DFT results

Sr₄MnRuO₈ (P4/mmm) by r²SCAN+U -> ΔHf -2.59 eV per atom
AgScSeS (Cm) by r2SCAN -> sulfur 3p band centre (filled states only, valence band top at zero) -3.25 eV
Ca2Ag6In (P-3m1) by r2SCAN -> plasma energy 4.74 eV, Fermi velocity vF (rms) 6.87 ×10⁵ m/s, ρ·λ 16.6 ×10⁻¹⁶ Ω m², lowest plasma frequency ωp 4.41 eV, maximum plasma frequency 5.35 eV, best-axis ρλ 13.7 ×10⁻¹⁶ Ω m²
La₄Ni₁₃C₄ (Cmmm) by r2SCAN -> free-carrier plasma energy without interband screening 1.98 eV, smallest principal Drude plasma energy ħω_p 1.88 eV, position of the lowest plasmon resonance 12.14 eV, solar absorptance at zero transmittance 47 %, visible light transmittance of a 10 nm film 26 %, spectral width of the indefinite-permittivity range 0.00 eV
Ba₂Ag₂S₃ (C2/m) by r2SCAN -> band gap Eg neglecting spin-orbit coupling (r2SCAN) 1.60 eV
K₂CdSbH (P2₁/m) by r²SCAN+rVV10 -> electron band mass 0.28 m₀
Na2PdF6 (P321) by r²SCAN shifted to the HSE06 gap -> direct absorption edge (α = 1 μm⁻¹) 4.69 eV, calculated absorption onset relative to the band gap 0.08 eV, direct absorption edge (α = 10 μm⁻¹) 4.91 eV, 589 nm absorption coefficient due to k-conserving transitions 0.00 per μm, ideal solar cell efficiency for a 0.5 μm thick absorber with direct absorption only 0.0 %
Ca₂Cu₃Ga₆ (P-62m) by r2SCAN -> perceptual lightness L* 82, CIE 1976 a* coordinate 0.00, CIELAB yellow-blue coordinate b* 5, C*ab 5
Mo₃Ru (Pm-3n) by r2SCAN -> Mo–Mo nearest-neighbor distance 2.48 Å, minimum Mo–Ru interatomic distance 2.77 Å
Sc8RhIn3 (P63mc) by r2SCAN -> magnetic moment per atom 0.00 μ_B/atom
Sr₃P₃N₇ (P2/c) by r2SCAN -> band gap Eg neglecting spin-orbit coupling (r2SCAN) 3.73 eV
V₂CoSi (Ama2) by r2SCAN -> V 3d PDOS per atom integrated over occupied states 4.1, band center ε_3d − EF of occupied V states -2.17 eV, Co 3d PDOS per atom integrated over occupied states 7.9, band center ε_3d − EF of occupied Co states -2.60 eV, Si 3p PDOS per atom integrated over occupied states 3.2, band center ε_3p − EF of occupied Si states -4.29 eV